Computed values

With DFT (r2SCAN), we obtain for PtCu5Ga2 (Pbam) an ε_1 at 633 nm of -8.9 and an optical dielectric constant (imaginary part, 633 nm) of 13.
Calculations on BaAl2TeO6 (C2/c) with DFT (r2SCAN) yield a cell volume per atom of 14.9 Å3/atom.
Calculations on LaAuSe2 (Pbcm) with r2SCAN + spin-orbit coupling yield a spin splitting of the valence band of 0.00 meV, a valence-band spin-splitting coefficient α of 0.00 eV Å, a spin-orbit-induced spin splitting in the conduction band of 0.00 meV and a conduction band spin splitting parameter α_c of 0.00 eV Å.
With DFT (r2SCAN), we obtain for SrAu3Al3 (Pmmn) an ε_1 at 633 nm of -12 and an optical dielectric constant (imaginary part, 633 nm) of 12.